Simulation summary

When HF* → F* + H* on Mo(111) is calculated with r2SCAN+rVV10//rev-vdW-DF2 (remark: not checked against measurements), the ΔE of reaction with adsorbates at infinite separation is -1.59 eV.